Crystal & Space group & System & Functional & Remark & Result \\
\hline
the reaction O2* → 2 O* on Al/Sc-terminated Al3Sc(111) & - & - & rev-vdW-DF2 & not checked against measurements & ΔE$_{rxn}$ (species adsorbed separately) -5.55 eV \\
cubic elemental silicon (Si) & Fd-3m & recoil event initiated on the silicon sublattice, E$_{PKA}$ = 24.8 eV, one run, T = 0 K, 144 atoms, CN = 4 (Si), initial velocity along [0.29 0 -1], 44° off the PKA→bonded neighbor vector, impact parameter b = 1.4 Å to Si 4.3 Å ahead & r2SCAN molecular dynamics & - & potential energy relative to the perfect crystal at 36.24 fs 11.88 eV; potential energy relative to the perfect crystal at 55.14 fs 14.09 eV; potential energy relative to the perfect crystal at 82.2 fs 18.74 eV \\
chlorinated (-111) facet of m-HfO$_{2}$ carrying 9.2 Cl per square nanometre & - & reaction Hf* + 4 Cl* + 2 CO(g) → Hf vacancy + HfCl4(CO)2(g) at a top Hf atom (originally bonded to 4 O and 3 Cl), surface area of 1.31 nm² per cell & ωB97M-V//r2SCAN+rVV10 & not checked against measurements; includes the strain of a crowded layer; may include a rearrangement of the surface & energy of the overall reaction per atom removed 1.35 eV \\
Ru(C2H5)Cp(CO)2 adsorbed on Ru(0001) precovered with 10.1 O per nm² & - & 1.59 nm² cell & RPBE//rev-vdW-DF2 & the same calculation in rev-vdW-DF2 missed its lab check on clean surfaces & adsorption energy E$_{ads}$ (negative = bound) 1.71 eV; change in adsorption energy relative to the clean surface (positive = weaker binding) 2.05 eV \\